Computed values

orthorhombic SnSiO4 [No. 31] by SevenNet-l3i5 (machine-learned potential) => E_form -1.98 eV/atom
InAlN2 [P3m1] by PBE => a 3.335 Å, cell length c 5.495 Å, density 5.330 g/cm3, ⟨dNN⟩ 1.967 Å, closest atom–atom distance 1.878 Å
trigonal TaN [No. 164], neutral H interstitial, nitrogen-rich, 36 atoms/cell by WC (remark: doubtful: it includes the strain energy of another functional's geometry) => energy of formation 1.24 eV
tetragonal Cu3FeSb2 [No. 99] by PBE => atomic volume 16.5 Å³ per atom
cubic ReSTe [No. 216], (001) slab, 10.0 Å thick by PBEsol => electron work function 4.67 eV
monoclinic Mo2SSe2Te [No. 11], neutral S monovacancy, vs. pure elements, 24 atoms/cell by MACE-MPA-0+D3(BJ) (machine-learned potential) => energy of formation 3.10 eV
natroxalate (NaCO2), (001) slab, 20.8 Å thick by r2SCAN => calculated VBM–CBM gap 0.00 eV
w-BN [P63mc], (10-10) surface, 11.0 Å film by PBEsol => ⟨dNN⟩ 1.510 Å, z_max − z_min of the slab's atomic positions 9.417 Å, closest atom–atom distance 1.391 Å
In2AlAsSb2 [P3m1], Zn substituting for Al, 1 in 4 by LDA (remark: doubtful: it includes the strain energy of another functional's geometry) => ΔE_sub 0.63 eV
scheelite-type BiAsO4, neutral O monovacancy, 24 atoms per supercell by PBEsol => average outward movement of the atoms coordinating the defect site -0.197 Å, displacement d_max of the most displaced host atom 0.226 Å
monoclinic In3GaAl4P6As2 [No. 6] by PBEsol => density 3.906 g/cm3, ⟨dNN⟩ 2.422 Å, a 6.947 Å, unit-cell parameter b 4.007 Å, cell length c 13.30 Å, lattice angle β of the conventional cell 99.99 °
orthorhombic Al4As3Sb [No. 38], neutral Al monovacancy (next to 3 As and 1 Sb), 32 atoms per supercell by PBE => average outward movement of the atoms coordinating the defect site -0.233 Å, displacement d_max of the most displaced host atom 0.677 Å
zinc-blende InSb [F-43m], (110) surface, 7.0 Å film by PBEsol => valence band maximum below the vacuum level 4.54 eV; vs measured: ionisation energy 4.77 eV (single crystal, (110) face, 300 K, p-type, 5e14 cm-3, photoelectric emission)
orthorhombic Ta2MoSi6 [No. 21], (001) slab, 13.1 Å thick by r²SCAN+rVV10 (remark: doubtful: it includes the strain energy of another functional's geometry) => E_surf 2.64 J/m2
rhombohedral Ga2TeSe [No. 160], ultrathin sheet, 3-layer by PBEsol+D3 (remark: doubtful) => valence band maximum below the vacuum level 4.47 eV
GeSiCSn [R3m], (11-20) surface, 3.8 Å film by PBE => E_surf 0.78 J/m2
3C-SiC, (110) slab, d_slab = 9.3 Å, hydrogen termination by LDA => EA 3.28 eV
SnPtS4 [C2/m], sheet, 1 layer by rev-vdW-DF2 => E_form -0.44 eV/atom
monoclinic Cd3Mn2ZnO6 [No. 8] by PET-OMat-S (machine-learned potential) => bulk modulus B 100 GPa
NbCd3, film, in (111) orientation,, t ≈ 12 Å, outermost Cd atoms replaced with Ag by PBEsol => ⟨dNN⟩ 2.902 Å, vertical distance between the top and bottom atoms 9.549 Å, distance from a substituent to the closest unsubstituted atom of the slab 2.870 Å
orthorhombic LaTiSi2 [No. 26] by PBE => density of states within about 0.2 eV of the Fermi energy 0.776 states/eV per atom
Ge3Si3N8 [R3], C substituting for N (next to 1 Ge and 2 Si), 12.5% C by PBE => net spin magnetization integrated over the cell 1 μB, highest spin moment of any atom 0.747 μB
TaWS4, ultrathin sheet by PBE => electron work function 5.88 eV
Nb3B2 [P4/mbm] by PBE => atomic volume 12.7 Å³ per atom
hexagonal InTe [No. 194], ultrathin sheet, 2-layer by PBE+D3(BJ) => valence band maximum below the vacuum level 5.05 eV
FeCo3, film, in (001) orientation,, film thickness ~8 Å, {111}-oriented with respect to the parent cubic axes, Al in place of the outermost Fe by vdW-DF-cx => electron work function 4.59 eV
GaBN2 [R3m], (11-20) surface, 4.3 Å film by HSE06@PBE => EA 3.85 eV
tetragonal BaSrHfZrO6 [No. 82], (100) slab, 5.9 Å thick by PBE => calculated lowest direct band-gap energy E_dir 3.619 eV
Pd2HgTe3 [P-3m1] by WC => density of states within about 0.4 eV of the Fermi energy 0.320 states/eV per atom
rhombohedral Li4CdP2 [No. 166], (11-20) slab, 8.7 Å thick by r2SCAN => EA 3.13 eV
TaHgS2 [R-3m] by PET-MAD-S 1.6 (machine-learned potential) => E_form -0.89 eV/atom
hexagonal TaW2N3 [No. 187], (11-20) slab, 8.7 Å thick by r²SCAN+SOC (remark: doubtful: it includes the strain energy of another functional's geometry) => E_surf 2.09 J/m2